Calculated properties

formula	space group	system	functional	remark	average μh normal to the stress axis at 300 K [cm²/(V s)]
3R-MoSe2	R3m	-0.75% uniaxial strain along [11-20]	PBEsol on HSE06 bands with spin–orbit coupling	doubtful	165.7
GaBP₂	R3m	uniaxially strained by -1.5% along [11̄00]	PBEsol on HSE06 bands with spin–orbit coupling	doubtful	476.7